We ran DFT-PBEsol on GB diffusion of S in the Σ5 (310)[001] symmetric tilt GB of fcc Cu (remark: the same calculation in r2SCAN missed its lab check) and found that its ΔE_seg (reference: most stable solute site in bulk Cu, negative = segregation favored) is -0.93 eV.